Simulation summary

1. In<sub>3</sub>Pd<sub>2</sub> (P-3m1): PBE density of states within about 0.2 eV of the Fermi energy 0.320 states/eV per atom
2. (110)-oriented CoMnSn<sub>2</sub> surface (Fm-3m), film thickness 8.9 Å: PBEsol (remark: not the ground state) density of states within about 0.2 eV of the Fermi energy 0.673 states/eV per atom, maximum local spin moment 3.509 μ_B
3. Ti2GeSi3 (C2), (100) surface, 6.4 Å film: PBE density of states within about 0.2 eV of the Fermi energy 0.656 states/eV per atom
4. (001)-oriented alpha-molybdenum digermanide surface, film thickness 4.3 Å: PBEsol density of states within about 0.2 eV of the Fermi energy 0.804 states/eV per atom
5. AsBrTa (R3m), nanosheet, 2 ML: PBE+D3(BJ) density of states within about 0.2 eV of the Fermi energy 1.001 states/eV per atom
6. (0001)-oriented ReRu<sub>3</sub> surface (P6<sub>3</sub>/mmc), film thickness 8.7 Å: RPBE density of states within about 0.2 eV of the Fermi energy 1.227 states/eV per atom
7. (11-20)-oriented CrPtTe<sub>2</sub> surface (P-3m1), film thickness 6.2 Å: LDA density of states within about 0.2 eV of the Fermi energy 0.687 states/eV per atom, maximum local spin moment 3.050 μ_B
8. body-centered cubic tantalum metal: PBEsol density of states within about 0.2 eV of the Fermi energy 1.309 states/eV per atom, average v<sub>F</sub> 6.095 10⁵ m/s
9. (010)-oriented NiPtRu<sub>2</sub> surface (Cm), film thickness 5.3 Å: PBE density of states within about 0.2 eV of the Fermi energy 1.532 states/eV per atom
10. (11-20)-oriented AuPd surface (R-3m), film thickness 10.1 Å: PBEsol (remark: doubtful) density of states within about 0.2 eV of the Fermi energy 0.833 states/eV per atom
11. Mo2CoS4 (C2/m), (100) surface, 16.9 Å film: PBE density of states within about 0.2 eV of the Fermi energy 0.605 states/eV per atom
12. BaMn2P2, (101) film, about 11 Å thick: r2SCAN density of states within about 0.2 eV of the Fermi energy 0.491 states/eV per atom, near-E<sub>F</sub> spin polarization -7.64 %, maximum local spin moment 3.024 μ_B
13. TiNb3C2N2 (P-6m2): WC density of states within about 0.2 eV of the Fermi energy 0.431 states/eV per atom
14. (100)-oriented AlNaSi surface (P4/nmm), film thickness 6.1 Å: LDA density of states within about 0.2 eV of the Fermi energy 0.292 states/eV per atom
15. (111)-oriented face-centered cubic elemental silver surface, film thickness 12.0 Å: PBE density of states within about 0.2 eV of the Fermi energy 0.288 states/eV per atom
16. Al<sub>3</sub>Co (Pm-3m): r2SCAN density of states within about 0.2 eV of the Fermi energy 0.319 states/eV per atom, average v<sub>F</sub> 5.913 10⁵ m/s
17. marcasite iron ditelluride: PBEsol density of states within about 0.2 eV of the Fermi energy 0.105 states/eV per atom
18. (111)-oriented AuGa<sub>2</sub> surface (Fm-3m), film thickness 3.5 Å: PBEsol density of states within about 0.2 eV of the Fermi energy 0.374 states/eV per atom
19. ordered CoGa<sub>0.5</sub>Al<sub>0.5</sub>, (110) slab, about 8 Å thick, with zinc in place of the outermost aluminum: PBE density of states within about 0.2 eV of the Fermi energy 0.836 states/eV per atom, near-E<sub>F</sub> spin polarization -22.79 %, maximum local spin moment 0.296 μ_B
20. Cu<sub>3</sub>Sn (Pmmn): PBE density of states within about 0.2 eV of the Fermi energy 0.283 states/eV per atom
21. (010)-oriented alpha-elemental gallium surface, film thickness 7.6 Å: r2SCAN+D3(BJ) (remark: doubtful) density of states within about 0.2 eV of the Fermi energy 0.381 states/eV per atom
22. (11-20)-oriented Co<sub>2</sub>Fe<sub>3</sub>Ni surface (P-3m1), film thickness 4.0 Å: r2SCAN+rVV10 density of states within about 0.2 eV of the Fermi energy 0.582 states/eV per atom, near-E<sub>F</sub> spin polarization -55.55 %, maximum local spin moment 3.147 μ_B
23. TiSi (Cmmm), (100) surface, 9.1 Å film: PBEsol (remark: doubtful) density of states within about 0.2 eV of the Fermi energy 0.770 states/eV per atom
24. (110)-oriented NiPtSi<sub>2</sub> surface (P4mm), film thickness 4.6 Å: PBEsol density of states within about 0.2 eV of the Fermi energy 0.241 states/eV per atom